Simulation summary

PBE+D3(BJ) run on ordered W0.5Mo0.5S1.5Se0.5 in P3m1, no. 156, +6.75% shear strain between [1-100] and [11-20] finished: energy relative to the unstrained structure = 22.87 meV atom⁻¹, shearing stress (τ) = 6.014 GPa
MACE-MPA-0 (machine-learned potential) run on mercury aluminum gallium sulfide (HgAlGaS4) in P2, no. 3, +4.5% shear strain between [010] and [100] finished: energy relative to the unstrained structure = 4.636 meV atom⁻¹, shearing stress (τ) = 1.394 GPa
PBEsol run on Ge2SbAlS5, sheet, +0.8% biaxial strain in its plane finished: energy relative to the unstrained structure = 0.895 meV atom⁻¹, mean in-plane stress (σ_xx + σ_yy)/2 (negative in compression) = 1.601 N/m
PBE run on In5AlPSb5 in Cm, no. 8, +2% uniaxial strain along [100], other dimensions held finished: energy relative to the unstrained structure = 2.659 meV atom⁻¹, longitudinal stress in uniaxial tension (+) or compression (−) = 1.251 GPa
r²SCAN run on cubic barium tin oxide, +1% uniaxial strain along [001], other dimensions held finished: energy relative to the unstrained structure = 1.056 meV atom⁻¹, longitudinal stress in uniaxial tension (+) or compression (−) = 2.759 GPa
PBE run on AlSb in F-43m, -0.8% uniaxial strain along [110] finished: energy relative to the unstrained structure = 0.535 meV atom⁻¹, longitudinal stress in uniaxial tension (+) or compression (−) = -0.623 GPa
PET-OMAD-S+D3(BJ) (machine-learned potential) run on lanthanum gallium scandium oxide (LaGaSc2O6) in R3, no. 146, -3.6% biaxial strain in the (10-10) plane, other dimensions held finished: energy relative to the unstrained structure = 34.52 meV atom⁻¹, average in-plane stress (tensile positive) = -13.62 GPa
MACE-MPA-0 (machine-learned potential) run on intermetallic RhCd2 in P4/mmm, no. 123, +0.8% biaxial strain in the (001) plane finished: energy relative to the unstrained structure = 0.809 meV atom⁻¹, average in-plane stress (tensile positive) = 0.727 GPa
MACE-MPA-0 (machine-learned potential) run on barium tantalum ruthenium oxide (Ba2TaRuO6) in P4/mmm, no. 123, -3% uniaxial strain along [100], other dimensions held finished: energy relative to the unstrained structure = 11.68 meV atom⁻¹, longitudinal stress in uniaxial tension (+) or compression (−) = -9.382 GPa
PBEsol run on ordered Ge0.5Si0.5O2 in Cmmm, no. 65, +1.5% biaxial strain in the (001) plane finished: energy relative to the unstrained structure = 4.666 meV atom⁻¹, average in-plane stress (tensile positive) = 6.050 GPa
PBEsol run on Na4LiF5 in R-3m, -0.5% uniaxial strain along [0001] finished: energy relative to the unstrained structure = 0.077 meV atom⁻¹, longitudinal stress in uniaxial tension (+) or compression (−) = -0.386 GPa
r²SCAN+D4 run on ordered CdSe0.5Te0.5 in R3m, no. 160, +3% biaxial strain in the (0001) plane finished: energy relative to the unstrained structure = 13.26 meV atom⁻¹, average in-plane stress (tensile positive) = 2.215 GPa
MACE-MPA-0 (machine-learned potential) run on platinum palladium silicide (PtPdSi2) in Pmn21, no. 31, +2.4% biaxial strain in the (100) plane, other dimensions held finished: energy relative to the unstrained structure = 18.57 meV atom⁻¹, average in-plane stress (tensile positive) = 7.676 GPa
PBE run on In3As2Sb in Imm2, no. 44, -2% uniaxial strain along [100] finished: energy relative to the unstrained structure = 2.557 meV atom⁻¹, longitudinal stress in uniaxial tension (+) or compression (−) = -1.291 GPa
PET-OMat-S (machine-learned potential) run on Sr2AlTaO6 (strontium aluminum tantalate) in P4/mmm, no. 123, +2.4% shear strain between [001] and [100] finished: energy relative to the unstrained structure = 2.432 meV atom⁻¹, shearing stress (τ) = 2.627 GPa
PBEsol run on In6AlAs4Sb3 in R3m, no. 160, +2% biaxial strain in the (0001) plane finished: energy relative to the unstrained structure = 7.662 meV atom⁻¹, average in-plane stress (tensile positive) = 1.945 GPa
GFN1-xTB (tight binding) run on Ga3P2As in P3m1, no. 156, +2.25% uniaxial strain along [0001] finished: energy relative to the unstrained structure = 3.935 meV atom⁻¹, longitudinal stress in uniaxial tension (+) or compression (−) = 2.434 GPa
PET-OMat-S (machine-learned potential) run on orthorhombic calcium hafnate, +1.5% biaxial strain in the (100) plane finished: energy relative to the unstrained structure = 5.222 meV atom⁻¹, average in-plane stress (tensile positive) = 4.203 GPa
PET-OMat-S (machine-learned potential) run on hafnium niobium nitride (Hf4NbN5) in I4/mmm, no. 139, +4.5% biaxial strain in the (001) plane finished: energy relative to the unstrained structure = 73.39 meV atom⁻¹, average in-plane stress (tensile positive) = 20.56 GPa
r²SCAN run on ordered ScTa0.5Nb0.5O4 in P2, no. 3, +2.25% shear strain between [010] and [100] finished: energy relative to the unstrained structure = 1.355 meV atom⁻¹, shearing stress (τ) = 1.645 GPa
PET-OMat-S (machine-learned potential) run on magnesium cadmium iron oxide (Mg6CdFeO8) in P4/mmm, no. 123, +1% biaxial strain in the (001) plane finished: energy relative to the unstrained structure = 1.541 meV atom⁻¹, average in-plane stress (tensile positive) = 2.321 GPa
PET-MAD-S 1.6 (machine-learned potential) run on WPb2 in P6222, -2% biaxial strain in the (0001) plane finished: energy relative to the unstrained structure = 9.987 meV atom⁻¹, average in-plane stress (tensile positive) = -3.801 GPa
PET-OMAD-S (machine-learned potential) run on Nb3AsP2 in C2, no. 5, +0.8% biaxial strain in the (001) plane finished: energy relative to the unstrained structure = 2.361 meV atom⁻¹, average in-plane stress (tensile positive) = 2.883 GPa
PET-OMAD-S (machine-learned potential) run on Zr3TiN4 in Pmmm, +1.6% biaxial strain in the (010) plane, other dimensions held finished: energy relative to the unstrained structure = 10.70 meV atom⁻¹, average in-plane stress (tensile positive) = 9.162 GPa
PBE+D3(BJ) run on WMo2S6 in Cm, -1.5% uniaxial strain along [010] finished: energy relative to the unstrained structure = 2.943 meV atom⁻¹, longitudinal stress in uniaxial tension (+) or compression (−) = -3.562 GPa
SevenNet-l3i5 (machine-learned potential) run on ordered Sc0.25Ga0.75N in Pm-3m, no. 221, +0.5% biaxial strain in the (110) plane finished: energy relative to the unstrained structure = 0.661 meV atom⁻¹, average in-plane stress (tensile positive) = 2.032 GPa
MACE-MPA-0 (machine-learned potential) run on intermetallic Ag3Cu3Al2 in R-3m, no. 166, -1.2% biaxial strain in the (0001) plane finished: energy relative to the unstrained structure = 2.882 meV atom⁻¹, average in-plane stress (tensile positive) = -2.628 GPa
PET-OMat-S (machine-learned potential) run on intermetallic VSn2 in P6422, no. 181, +1.2% uniaxial strain along [0001] finished: energy relative to the unstrained structure = 1.073 meV atom⁻¹, longitudinal stress in uniaxial tension (+) or compression (−) = 1.498 GPa
MACE-MPA-0 (machine-learned potential) run on vanadium tungsten oxide (VWO5) in Pmn21, no. 31, -1.2% biaxial strain in the (001) plane finished: energy relative to the unstrained structure = 3.590 meV atom⁻¹, average in-plane stress (tensile positive) = -3.693 GPa
SevenNet-l3i5 (machine-learned potential) run on rhombohedral dichromium triselenide, -1.2% biaxial strain in the (0001) plane finished: energy relative to the unstrained structure = 1.924 meV atom⁻¹, average in-plane stress (tensile positive) = -1.254 GPa
PBEsol run on MgZn4O5 in P3m1, -1% biaxial strain in the (0001) plane finished: energy relative to the unstrained structure = 1.757 meV atom⁻¹, average in-plane stress (tensile positive) = -2.171 GPa
PET-MAD-S 1.6 (machine-learned potential) run on ordered Hf0.5Zr0.5C in P4/mmm, no. 123, -3.6% uniaxial strain along [001], other dimensions held finished: energy relative to the unstrained structure = 27.10 meV atom⁻¹, longitudinal stress in uniaxial tension (+) or compression (−) = -19.99 GPa